First-principles data

RPBE ΔSCF on r2SCAN+rVV10 geometries predicts that a surface Mo atom (bonded to H and 10 Mo; level with the adsorbate-free surface's top heavy atom; one of 3 alike) beside reacted SiH4 (split into SiH (on Mo) and 3 × H (on Mo)) on pristine molybdenum (110) substrate (adsorbate coverage of 0.89 per nm²) (remark: its lab check passed, but had no case like this; other products may be lower) has a Mo 3d5/2 binding energy (referenced to the Fermi level, calibrated to one measured line) of 227.70 eV and a Mo 3d5/2 relative binding energy (substrate line set to zero) of -0.20 eV.